We ran HSE on ZrTiNi$_{2}$Ge$_{4}$ (space group No. 99) (external pressure of 10 GPa) and found that its cell volume per atom is 14.2 A^3/atom.
We ran GGA-PBEsol on InGaAl2P4 (space group #8) (-1.5% biaxial strain in the (001) plane) and found that its cell volume per atom is 21.1 A^3/atom.
We ran PET-MAD-S 1.6 (machine-learned potential) on Ti$_{4}$Ta$_{4}$CrMo (space group No. 2) ((001) plane strained biaxially by -1.2%) and found that its cell volume per atom is 16.6 A^3/atom.
When Cs$_{2}$HfBr$_{6}$ (space group No. 164) is calculated with GGA-PBEsol, the cell volume per atom is 34.5 A^3/atom.
When Mg$_{2}$CdZn$_{2}$S$_{5}$ (space group No. 119) ((001) plane strained biaxially by +3%) is calculated with LDA, the cell volume per atom is 21.6 A^3/atom.
When CaRhSi$_{3}$ (space group No. 107) is calculated with r²SCAN, the cell volume per atom is 17.1 A^3/atom.
We ran optB86b-vdW on HfAuCu$_{4}$ (space group No. 216) and found that its cell volume per atom is 13.7 A^3/atom.
We ran mBEEF on Ca$_{2}$Cu$_{2}$BiAs (space group No. 187) and found that its cell volume per atom is 22.6 A^3/atom.